Calculated properties

HSE06 on r²SCAN geometries gives an O atom (bonded to 3 In and 1 Ga at 1.89 to 2.41 Å) in amorphous In-Ga mixed oxide with a molar In-to-Ga ratio of 3:1 (defect-free, quenched sample 8) (remark: such values missed their lab check; a learned potential made the glass) a quadrupole coupling C_Q of ¹⁷O of -2.42 MHz.
HSE06 predicts that the silicon–silicon complex (Si_Al–Si_Al) in theta-alumina (charge -1, spin 1/2, on the Al site with 4 O at a mean 1.77 Å and the Al site with 6 O at a mean 1.93 Å, about Cs symmetry, nucleus: Si with 3 O at 1.62 to 1.66 Å and 1 Si at 2.23 Å, part of the defect, 2.23 Å from the atom with the most spin) (remark: this charge is never the stable one; the isotropic part lacks core polarization) has a principal ²⁹Si hyperfine value (smallest in size) of -177 MHz, a principal ²⁹Si hyperfine value (middle in size) of -177 MHz and a principal ²⁹Si hyperfine value (largest in size) of -201 MHz.
rev-vdW-DF2 gives the reaction CH4* → CH3* + H* on Al/Rh-terminated RhAl(110) precovered with 7.9 CH3 per nm² (1.01 nm² cell) a C-H distance in the transition state (breaking bond) of 1.56 Å, a magnitude of the transition state's imaginary frequency (rigid slab) of 949 cm-1, a net Bader charge on the adsorbate in the transition state of -0.12 e and a zero-point correction to the forward barrier of -0.10 eV.
r²SCAN+rVV10 predicts that the reaction Si-O + HCl → Si-Cl + H-O of one molecule with one Si-O bond in low-density a-SiO₂ (at one 1.64 Å bond picked for a low product, with the attacked Si bonded to 4 O, and the leaving O to 2 Si at an angle of 134° to the bond) (remark: this method missed its lab check on reaction energies; the glass is a bond-switching model) has a free energy of reaction (each gas at 1 bar, 25 °C) of 0.29 eV, a free energy of reaction (each gas at 1 bar, 400 °C) of 0.84 eV and a free energy of reaction (each gas at 1 bar, 900 °C) of 1.54 eV.
r²SCAN ΔSCF on HSE06 geometries gives an O atom (bonded to 1 H at 0.99 Å, 2 Zn at 2.00 to 2.09 Å and 1 In at 2.21 Å; bonded to the added H; 3.4 Å into the amorphous InGaZnO4 from the interface) at interstitial H (charge +1; 2.5 Å into the amorphous InGaZnO4 from the interface) in a stack of amorphous SiO2 on amorphous InGaZnO4 (remark: atoms' shifts narrowly missed their lab check; one small model of the interface) a core-level O 1s binding-energy shift (relative to the same atom without the defect) of 1.60 eV.
ωB97M-V/C-PCM//B3LYP-D4 predicts that Si–O bond cleavage in Si(GeH₃)₃-OH (a cluster model of SiGe) by H₃PO₄ in aqueous solution (3 further explicit waters, etchant at 1 mol/L, direct path with no adduct) (remark: this method missed its lab check) has a Gibbs energy of the reactant complex relative to the separated reactants (25 °C) of 24.0 kJ/mol, a Gibbs energy of the transition state relative to the separated reactants (Si-O forms, Si-O breaks and H transfer, 25 °C) of 73.5 kJ/mol and a Gibbs energy of the product complex relative to the separated reactants (25 °C) of 13.3 kJ/mol.
PBEsol on HSE06 geometries gives the vacancy–lanthanum complex (V_O–La_Zr) in m-zirconia (charge -2, spin 1/2, on the O site with 3 Zr at a mean 2.09 Å, about C1 symmetry, nucleus: La with 7 O at 2.26 to 3.16 Å, part of the defect, 3.57 Å from the atom with the most spin) a net spin on the atom (in its Voronoi cell) of 0.033 electrons.
PBEsol on r²SCAN+rVV10 geometries gives a free-standing (110) film of 6 cation layers cut from rutile (P42/mnm) SnO2 (2×1 cell, bare) (remark: not checked against measurements) a surface energy (mean of both faces) of 1.16 J/m2, an energy relative to the bulk rutile (P42/mnm) phase of 258.6 meV per cation and a magnitude of the difference between its faces' vacuum levels of 0.00 eV.
r²SCAN on HSE06 geometries predicts that the oxygen–gallium complex (O_N–Ga_Al) in aluminum nitride (charge 0, spin 1/2, about Cs symmetry, nucleus: Ga with 3 N at 1.96 to 1.97 Å, part of the defect and with the most spin) (remark: this charge is never the stable one; the isotropic part lacks core polarization; in a test radical the isotropic part was over 25% off the all-electron value) has an isotropic ⁶⁹Ga hyperfine coupling a of 2925 MHz and an axial ⁶⁹Ga hyperfine coupling b (A∥ = a + 2b) of 85.2 MHz.
HISS gives tin on the indium site near the interface of a-HfO₂ on a-In₃GaZn₂O₈ (4.0 Å into the amorphous In3GaZn2O8 from interface 2, at a site bonded to 5 O) (remark: one site in one model; shallow levels aren't counted) a stable charge across the gap of amorphous In3GaZn2O8 of 1 e.
r²SCAN+rVV10 predicts that a short-circuited VN(111)/HfO₂(001)/VN(111) capacitor with a polar Pca2_1 film and N-terminated electrodes (8 cation planes thick, rock-salt VN strained to fit the film, abrupt single-domain model, polarization counted from cubic fluorite) (remark: this method missed its lab check; an electrode reconstructed; includes any change in the interface's bonding) has a change in the electron barrier on polarization switching (pointing away from the electrode minus toward it) of -2.05 eV and an effective screening length of -0.117 Å.
r²SCAN+rVV10 predicts that a surface Cu atom (bonded to O, and to Zn of the adsorbate; 1.2 Å below the adsorbate-free surface's top heavy atom) beside reacted ZnEt2 (split into C2H5Zn (on Cu and O) and C2H5O (with O from the slab, with no bond to the surface)) on Cu₂O(111) (clean surface) (coverage 0.81 per nm²) (remark: another termination may be more stable; the surface is metastable, as it has a lower form; includes a rearrangement of the slab; other products may be lower) has a bond length Cu-O of 1.96 Å and a bond length Cu-Zn (to the adsorbate) of 2.60 Å.